Q: What does DFT (PBEsol) give for GeSiCSn (space group C2, #5) (remark: doubtful: it relaxed to a cell whose proportions differ from the given one's by over 8%)?
A: The volume per atom is 17.8 Å³/atom.

Q: What does HSE06 hybrid DFT give for SnGe3 (001) (space group Cmcm, #63) (H-capped slab of thickness 4.2 Å)?
A: The IP is 5.23 eV.

Q: What does DFT (PBEsol) give for a neutral Ca vacancy (site 2 of 2) in BaCa3Se4 (space group P4/mmm) (32-atom cell) (remark: doubtful)?
A: The total spin moment ms of the cell is 0.362 Bohr magnetons and the maximum spin magnetic moment on a single atom is 0.043 Bohr magnetons.

Q: What does r2SCAN meta-GGA give for HoFe3B2 (space group P6/mmm, #191)?
A: The average DOS within approximately ±0.4 eV of the Fermi level is 1.042 states/eV per atom, the spin polarisation near the Fermi level is -69.95 % and the maximum spin magnetic moment on a single atom is 3.467 Bohr magnetons.

Q: What does PET-MAD-S 1.6 (machine-learned potential) give for Ti2TaMoC3 (space group P-1, #2)?
A: The bulk modulus B is 193 GPa.

Q: What does r2SCAN meta-GGA give for In3Ga5NAs7 (space group P1)?
A: The formation enthalpy is -0.17 eV per atom.

Task: estimate the DFT (PBEsol) result for Ti2Pt (space group I4/mmm).
Answer: average DOS within approximately ±0.2 eV of the Fermi level 0.602 states/eV per atom, mean magnitude of the group velocity on the Fermi surface 4.672 10⁵ m/s, GH 79.19 GPa, Hill Young's modulus EH 206.7 GPa, elastic constant C11 259.5 GPa and elastic constant C12 145.1 GPa

Task: estimate the TASK result for La4HfAs5 (100) (space group I4, #79) (18.8-Å-thick slab) (remark: doubtful).
Answer: average DOS within approximately ±0.2 eV of the Fermi level 0.257 states/eV per atom

Task: estimate the r2SCAN+SOC result for InGa2Al2P5 (space group Cm) (remark: doubtful).
Answer: electron band mass 0.36 m0

Task: estimate the DFT (PBEsol) result for ZrRuRhGa (110) (space group F-43m, #216) (11.0-Å-thick slab).
Answer: surface formation energy 2.19 J m⁻²

Q: What does MACE-MPA-0 (machine-learned potential) give for Fe6Ge2P (10-10) (space group P-62m, #189) (16.4-Å-thick slab)?
A: The surface formation energy is 1.59 J m⁻².

Q: What does HSE06 hybrid DFT give for Hf3WC4 (010) (space group C2/m, #12) (8.0-Å-thick slab)?
A: The average DOS within approximately ±0.2 eV of the Fermi level is 0.236 states/eV per atom.